Calculated properties

According to r²SCAN+rVV10, an S atom (bonded to H and C, and to Ga of the surface) of intact adsorbed EtSH on clean (10-10)-oriented GaN surface (coverage = 1.01/nm2) (remark: at best metastable, as a reacted form is lower) has a bond length S-H of 1.35 Å, a bond length S-C of 1.84 Å, a bond length S-Ga (to the surface) of 2.46 Å and a height above the adsorbate-free surface's top heavy atom of 2.2 Å. According to r²SCAN+rVV10, an S atom (bonded to H and C, and to Zr of the surface; donating an H bond to O) of intact adsorbed MeSH on bare monoclinic ZrO2(-111) (coverage 0.75 per nm²) (remark: at best metastable, as a reacted form is lower) has a bond length S-H of 1.37 Å, a bond length S-C of 1.81 Å, a bond length S-Zr (to the surface) of 2.81 Å, a hydrogen-bond length from H to its acceptor (donated to O) of 1.90 Å and a height above the adsorbate-free surface's top heavy atom of 1.6 Å.